Calculated properties

crystal  method  remark  transition-state energy relative to the separately adsorbed reactants [eV]
elementary step *RuCl₄ + *AlH₂ → *AlH₂Cl + *RuCl₃ on the Ru(0001) surface  optB88-vdW//rev-vdW-DF2  the same calculation in rev-vdW-DF2 missed its lab check; further bonds break past the saddle  0.39
reaction Mo(PhMe)2* + O* → Mo(cyclo[C(CH2)CHCHCHCHCH])(PhMe)* + OH* on Mo(110)  r2SCAN+rVV10//rev-vdW-DF2  the same calculation in rev-vdW-DF2 missed its lab check  1.27